First-principles data

TiRhPtAu (space group I-4m2, no. 119), point defect Ga(Au), 1-in-8 replacement by r²SCAN -> energy of substitution -1.51 eV
SrMg2H6 (space group P4/mmm, no. 123), point defect Au(Mg), 1-in-8 replacement by SCAN (remark: doubtful: it includes the strain energy of another functional's geometry) -> energy of substitution 2.74 eV
Mg2Rh3In (space group P4/mmm), Sn substituting for In, 1 in 4 by r²SCAN -> energy of substitution -0.36 eV
monoclinic Ga2S3, point defect Au(Ga) (site 1 of 2), 1-in-24 replacement by r²SCAN -> energy of substitution 3.57 eV
InGaSn2 (space group P4/mmm, no. 123), point defect Cd(Ga), 1-in-8 replacement by LDA (remark: doubtful: it includes the strain energy of another functional's geometry) -> energy of substitution 0.52 eV
Ca2Al2Se5 (space group P-3m1, no. 164), point defect In(Al), 1-in-8 replacement by PBEsol+D3(BJ) (remark: doubtful: it includes the strain energy of another functional's geometry) -> energy of substitution 0.65 eV
Cu2Al3 (space group P-3m1), Rh substituting for Cu, 1 in 18 by AM05 (remark: doubtful: it includes the strain energy of another functional's geometry) -> energy of substitution -2.53 eV
Au3Cu (space group C2/m, no. 12), point defect Hg(Au) (site 2 of 3), 1-in-24 replacement by HSE (remark: doubtful: it includes the strain energy of another functional's geometry) -> energy of substitution 0.18 eV
Bi2Al4O9 (space group Pbam), Cd substituting for Al (6-fold site), 1 in 8 by r²SCAN (remark: doubtful) -> energy of substitution 7.74 eV
Cu3AsS4 (space group Pmn21), Fe substituting for As, 1 in 4 by r²SCAN -> energy of substitution -0.94 eV
awaruite (Ni3Fe), point defect Na(Ni), 1-in-24 replacement by PET-OMat-S (machine-learned potential) -> energy of substitution 2.70 eV
ZnGeO3 ilmenite, point defect Au(Ge), 1-in-8 replacement by HSE -> energy of substitution 7.16 eV
TiV5 (space group C2/m), Zr substituting for Ti, 1 in 4 by PET-OMAD-S (machine-learned potential) -> energy of substitution 0.50 eV
SnSb2Te4 (space group R-3m, no. 166), point defect Na(Sb), 1-in-8 replacement by LAK (remark: doubtful: it includes the strain energy of another functional's geometry) -> energy of substitution -1.22 eV
MoN (space group P31c, no. 159), point defect Cu(Mo) (site 1 of 2), 1-in-16 replacement by GGA-PBEsol -> energy of substitution 2.52 eV
NbSe2 (space group P6_3/mmc, no. 194), point defect Pt(Nb) (site 2 of 2), 1-in-16 replacement by OFR2 (remark: doubtful: it includes the strain energy of another functional's geometry) -> energy of substitution 2.20 eV